First-principles data

Zn-doped rocksalt Al0.75Sc0.25N with 6.25% cation substitution and charge-compensating vacancies on 2.08% of the nitrogen sites, zero external stress, random alloy modelled by one Al33Sc12Zn3N47 SQS
functional: r2SCAN+rVV10
mean qB(Al): 2.52 e
mean qB(Sc): 1.89 e
mean qB(Zn): 1.09 e
mean qB(N): -2.32 e

Cl atom transfer from adsorbed SiCl2F2 to the Si-terminated (112) surface of tetragonal WSi2, leaving SiClF2*
functional: optB88-vdW//rev-vdW-DF2
remark: not checked against measurements
ΔE_rxn (species adsorbed separately): -1.33 eV

amorphous SiBCN with 8% H (modelled as Si28B24N54C8H10), one HF molecule, at one cell's lowest site, centred 2.58 Å from the nearest atom of the undisturbed glass, closest contact H to N 1.60 Å, at rest
functional: r2SCAN+rVV10
remark: the glass is a bond-switching model; for the intact gas, which may also react with the glass
largest harmonic wavenumber of the guest species with the host immobilized: 2710 cm⁻¹
2nd highest harmonic vibrational wavenumber of the guest in the rigid glass: 1010 cm⁻¹
3rd highest harmonic eigenfrequency of the guest with the glass immobilised: 970 cm⁻¹
4th highest guest harmonic frequency in the frozen-host approximation: 230 cm⁻¹
5th highest guest harmonic frequency in the frozen-host approximation: 100 cm⁻¹
6th highest guest harmonic frequency in the frozen-host approximation: 70 cm⁻¹

gas-phase protolysis RuCp2 + HCl → RuCpCl + CpH
functional: ωB97M-V//ωB97X-D3(BJ)
Eckart tunneling coefficient of the highest-lying transition state at 100 °C: 1
Eckart tunneling coefficient of the highest-lying transition state at 200 °C: 1
Eckart tunneling coefficient of the highest-lying transition state at 300 °C: 1
Eckart tunneling coefficient of the highest-lying transition state at 400 °C: 1

HfS2 on GaS (antiparallel heterobilayer, AbbA CbA stacking), sites labeled bottom to top, uppercase for anions and lowercase for cations, strained to the same lattice parameter
functional: rev-vdW-DF2
remark: not checked against measurements
VB edge position relative to E_vac on the upper side: -6.313 eV
vacuum-aligned CBM (top-side vacuum reference): -5.373 eV

2H-WS2 (#194), interstitial H atom (H(i))
functional: r2SCAN+rVV10
Q_Bader(H), q = +1: 0.15 e
Q_Bader(H), q = 0: 0.03 e
Q_Bader(H), q = -1: -0.07 e

fluorinated monoclinic HfO2(-111) surface (18.3 F/nm²), surface F atom (bonded to 2 Hf; 1.1 Å below the adsorbate-free surface's top heavy atom; one of 2 alike) beside intact adsorbed aniline, surface coverage 0.76 nm⁻²
functional: HSE06 ΔSCF on r2SCAN+rVV10 geometries
remark: its lab check passed, but had no case like this; the surface is metastable, as it has a lower form; a bond of the surface opens
F 1s core ionization energy (relative to the vacuum level of the surface with no adsorbate, calibrated using one experimental peak): 692.98 eV

molybdenum silicide MoSi2 (#139), O atoms dispersed at random in the lattice interstices, concentration of 3.2 per 100 host sites
functional: PBEsol
typical O–O NN distance: 5.06 Å
typical interatomic distance from oxygen to the closest molybdenum atom: 2.05 Å
typical interatomic distance from oxygen to the closest silicon atom: 1.80 Å
typical Mo–Mo NN distance: 3.17 Å
typical interatomic distance from molybdenum to the closest silicon atom: 2.53 Å
typical Si–Si NN distance: 2.58 Å

clean strained-Si (001) surface (2×1, +1.5% in-plane strain), reaction Bi (adatom) + Si (top layer) → Bi (top layer) + Si (adatom) (incorporation of an adatom), in-plane supercell area 2.44 nm²
functional: r2SCAN+rVV10
remark: includes a change in the dimers' buckling and spins; includes a rearrangement of the surface
d_avg(Bi–host) for the bonds of top-layer Bi: 2.73 Å

regular aluminum-oxygen bond near the interface of amorphous HfO2 on amorphous Al2O3, 0.3 Å into the amorphous Al2O3 from interface 2, total charge 0, reaction: among the atoms of Al-O + H2, a step that breaks H-H and forms Hf-H, Hf-H and O-H
functional: RPBE + transition-state theory with a kT/h prefactor
remark: one path at one site in one model; a more direct path may be much lower; not checked against measurements
log10 of the forward rate constant (s⁻¹) from the ZPE-corrected barrier at 125 °C: -6.1
log10 of the forward rate constant (s⁻¹) from the ZPE-corrected barrier at 400 °C: 1.9
log10(k_rev/s⁻¹) with zero-point energy correction at 125 °C: 9.1
log10(k_rev/s⁻¹) with zero-point energy correction at 400 °C: 10.9

I(ads) layer on Ni/Si-terminated NiSi(010) (unit cell with b < a < c), slab cell with a surface area of 1.16 nm²
functional: optB88-vdW//rev-vdW-DF2
remark: not checked against measurements
adsorbate formation energy averaged over the layer, 0.9 nm⁻², with the chemical potential set by I2(g): -1.56 eV
adsorbate formation energy averaged over the layer, 1.7 nm⁻², with the chemical potential set by I2(g): -1.56 eV
adsorbate formation energy averaged over the layer, 2.6 nm⁻², with the chemical potential set by I2(g): -1.58 eV
adsorbate formation energy averaged over the layer, 3.5 nm⁻², with the chemical potential set by I2(g): -1.57 eV
adsorbate formation energy averaged over the layer, 4.3 nm⁻², with the chemical potential set by I2(g): -1.57 eV
adsorbate formation energy averaged over the layer, 5.2 nm⁻², with the chemical potential set by I2(g): -1.54 eV

amorphous Al2O3 with 7.2 OH per 100 Å² of surface, reaction MoCl5 → MoCl4* + Cl* at a full inhibitor layer of benzenethiol (bound by PhSH + OH* → C6H5S* + H2O; 2.7 per nm²), less one molecule per cell,, in-plane cell area 1.11 nm²
functional: r2SCAN+rVV10
remark: one patch of a glass that a learned potential made; the slab has a lower form
net Bader charge of the reacting Al atom at the TS: 2.59 e
net Bader charge of the reacting O atom at the TS: -1.45 e
net Bader charge of the reacting Mo atom at the TS: 1.92 e
net Bader charge of the reacting Cl atom at the TS: -0.74 e

wurtzite-type GaN with neodymium substituted on 25% of the cation sites, single-domain, fully relaxed Ga36Nd12N48 supercell, one special quasi-random structure
functional: r2SCAN+rVV10
remark: this method missed its lab check
piezoelectric tensor component d33: 8.0 pm/V
piezoelectric tensor component d31: -4.2 pm/V
piezoelectric tensor component d15: -7.4 pm/V
d33,f (clamped film, along c): 4.44 pm/V

amorphous SiO2 with 4.1 OH per nm², bis(ethylcyclopentadienyl)ruthenium adsorbed on a full inhibitor layer of tris(dimethylamino)(methyl)silane (bound by SiMe(NMe2)3 + H* → SiC5H15N2* + C2H7N; 1.4 per nm²), 1.45 nm² cell, gas at 10 Pa
functional: transition-state theory on rev-vdW-DF2//r2SCAN+rVV10
remark: not checked against measurements; one patch of a glass that a learned potential made; the slab has a lower form; with estimated vibrations
log10(θ) at adsorption-desorption equilibrium for the intact molecule, 250 °C, reactions ignored: -7.4

zinc blende SiGe, H-O pair (H(i)–O(i)), an ordered alloy, charge 0, spin 1/2, about Cs symmetry, nucleus: Si with 4 Ge at 2.40 Å, 6.0 Å from the atom with the most spin, mean of 2 alike
functional: HSE06
remark: this charge is never the stable one; the isotropic part lacks core polarization
²⁹Si Fermi contact term: -13.9 MHz
A_dip(²⁹Si) (A∥ = A_iso + 2A_dip): -2.06 MHz

reaction WH2F(g) + e⁻ → WHF⁺(g) + H⁻(g) + e⁻
functional: CCSD(T)//ωB97X-D3(BJ)
remark: not checked against measurements
Eth (thermochemical, 0 K): 10.59 eV

lutetium and niobium co-doped HfO2, monoclinic P21/c polymorph, 6.25% and 6.25% of cation sites respectively, zero external stress, random alloy modelled by one Hf28Lu2Nb2O64 SQS
functional: PBEsol
mean static dielectric constant at fixed strain: 19.1
minimum principal value of the static relative permittivity tensor at fixed strain: 15.5
intermediate principal static dielectric constant (strain-clamped): 19.9
greatest principal value of the static relative permittivity tensor at zero strain change: 22.0

Cu2O(100) with bridging OH at an areal density of 5.6/nm², standing in for copper's native oxide, tetrakis(dimethylamido)hafnium adsorbed on a full inhibitor layer of 3-hexyne (bound by hexyne + H* → C6H11*; 2.8 per nm²), in-plane cell area 1.43 nm²
functional: r2SCAN+rVV10
remark: not checked against measurements
adsorption energy of the intact molecule, negative when bound: -0.59 eV

bare (110) face of tungsten, inhibitor layer of butylamine (bound by BuNH2 → C4H10N* + ½ H2), 0.7 molecules per nm² in a 1.48 nm² surface cell
functional: r2SCAN+rVV10
remark: this form may be reached only by further steps
work function (WF): 4.37 eV

Y on Hf's site near the interface of monoclinic HfO2(001) on amorphous SiO2, d = 0.9 Å from interface 2 into the monoclinic HfO2 layer, site with 7 O nearest neighbours
functional: HSE06
remark: one site in one model; a metastable level; this method missed its lab check
E(+1/0) − Ev, m-HfO2: 1.54 eV
ε(+1/0) below the conduction band minimum of monoclinic HfO2: 4.14 eV
(+1/0) charge transition level above the VBM of amorphous SiO2: 2.15 eV
EC − Et (+1/0, a-SiO2): 5.32 eV
E(0/-1) − Ev, m-HfO2: 1.45 eV
ε(0/-1) below the conduction band minimum of monoclinic HfO2: 4.23 eV

adsorbed CCHCHCCHCHCH2CO on Rh(211)
functional: optB88-vdW//rev-vdW-DF2
remark: the same calculation in rev-vdW-DF2 missed its lab check
E_form (ref. CH4(g), H2O(g), H2(g)): 7.23 eV

clean (110)-oriented NiAl surface, Cl atom (in Cl3Si; bonded to Si; one of 2 alike) of reacted SiCl4 (split into Cl3Si (on Al and Ni) and Cl (on Al and Ni)), surface coverage 1.08 nm⁻²
functional: r2SCAN on r2SCAN+rVV10 geometries
remark: other products may be lower
Bader charge on Cl in the ground state: -0.75 e
net Bader charge of the core-ionized chlorine atom, core-hole charge included: -0.05 e
Bader electrons gained by the adsorbate upon core-hole creation (overestimates the charge transfer): 0.65
spread of initial-state Cl 2p3/2 binding-energy shifts over like sites (maximum minus minimum): 0.21 eV

Si(111), with one H on each top Si atom, band of the Si-H stretch of SiH bonded to three Si (5 modes per cell) at the reacting site before the step Si-H* + SiMe3(NMe2) → Si-SiMe3* + HNMe2, 1.2 nm² cell
functional: rev-vdW-DF2
remark: not checked against measurements
IR intensity per cell with the field normal to the surface: 76 km/mol

wurtzite-type GaN with boron substituted on 16.7% of the cation sites, film orientation (0001), +1% biaxial strain, single quasi-random Ga40B8N48 supercell, lowest unconstrained path located for switching 48 formula units
functional: HSE06 on r2SCAN+rVV10 geometries
calculated E_gap (at the transition state): 3.5 eV

reaction NH3* + Cl* → NH2* + HCl* on the Al/Co-terminated CoAl(110) surface
functional: r2SCAN+rVV10//rev-vdW-DF2
remark: the same calculation in rev-vdW-DF2 missed its lab check; the slab's lower magnetic state isn't used; the top lies below the separated reactants or products
transition-state energy relative to the separately adsorbed reactants: 1.84 eV

yttrium copper silicide Y3Cu4Si4 (#71), r2SCAN-optimized geometry with lattice parameters a < b < c
functional: LAK
a-axis ρ₀λ figure of merit in the constant-mean-free-path approximation: 21.7 ×10⁻¹⁶ Ω m²
ρλ along the b axis at constant λ: 30.4 ×10⁻¹⁶ Ω m²
(ρ₀λ)_c, constant mean free path: 50.1 ×10⁻¹⁶ Ω m²
ρ×λ figure of merit (constant mean free path, from the isotropic average of the conductivity tensor): 30.3 ×10⁻¹⁶ Ω m²

In-Ga-Zn oxide (amorphous, 4:1:1 metal atomic ratio), In atom (bonded to 4 O; to 6 O without the defect; 3.20 Å from the defect) at an O vacancy holding two H (charge +2; as one H on metal and a hydroxyl; the missing O was bonded to 4 In; nearest metals In at 2.1 Å, In at 2.2 Å, In at 2.3 Å, In at 2.7 Å and In at 3.6 Å)
functional: LAK on r2SCAN geometries
remark: such values missed their lab check, which had only other elements; a learned potential made the glass; includes a lasting rearrangement of the glass
¹¹⁵In quadrupolar coupling constant C_Q: -322 MHz

pseudomorphic Re overlayer on Pd(100)
functional: r2SCAN+rVV10
remark: this method missed its lab check on wetting; the program warned about an electronic state; the slab's magnetism may be an artefact
overlayer-to-subsurface energy difference per atom, E_sub − E_surf, for the first ML capped by one substrate layer: -1.28 eV

free-standing rutile (P42/mnm) TiO2(101) slab with 4 cation layers, zero adsorbate coverage
functional: r2SCAN+rVV10
remark: not checked against measurements
mean bond distance from surface O to its 2 nearest-neighbor cations: 1.83 Å
average Bader charge of 2-fold coordinated surface O: -1.10 e
mean bond distance from surface O to its 3 nearest-neighbor cations: 2.01 Å
average Bader charge of 3-fold coordinated surface O: -1.21 e

Al2O3 on the Ga-terminated GaAs(001) surface, model's 26 Al atoms bonded to five O in the amorphous Al2O3 in a stack
functional: PBEsol on HSE06 geometries
remark: atoms' shifts narrowly missed their lab check; one small model of the interface; the frozen core made Al's shifts 12% off in test molecules
mean initial-state Al 2p binding energy shift relative to the average in the amorphous Al2O3 interior: 0.07 eV
lowest value of the initial-state Al 2p core-level shift (CLS) with the mean line inside the a-Al2O3 layer taken as zero: -0.87 eV
highest initial-state Al 2p binding energy shift with respect to the average inside the a-Al2O3: 0.94 eV

In-Ga-Zn oxide (amorphous, 5:1:6 metal atomic ratio), O atom (neighbours Zn at 1.99 Å (which has 4 O), Zn at 2.05 Å (4 O), In at 2.12 Å (5 O), In at 2.20 Å (6 O)), pristine, quenched model 1, 1 eV broadening, energies calibrated against the measured ZnO peak
functional: LAK with a full core hole on r2SCAN geometries
remark: not checked against measurements; a learned potential made the glass
oxygen K-edge photoabsorption cross section at peak 1 of 2: 1.19 Mb
O K-edge absorption cross section at the 2nd of 2 peaks: 0.72 Mb

the reaction TiF2* + H* → TiF* + HF* on Si-terminated C54-TiSi2(111)
functional: harmonic transition-state theory on rev-vdW-DF2
remark: this method missed its lab check on barriers; the saddle is only one stage's, and another may be higher; DFT didn't follow the whole path
log10 of the forward reaction rate per site in s⁻¹ at unit coverages and 200 °C: -0.7
log10 of the forward reaction rate per site in s⁻¹ at unit coverages and 300 °C: 1.7
log10 of the forward reaction rate per site in s⁻¹ at unit coverages and 400 °C: 3.4
log10 of the backward rate constant in site⁻¹ s⁻¹ at 300 °C and unit coverages: 11.5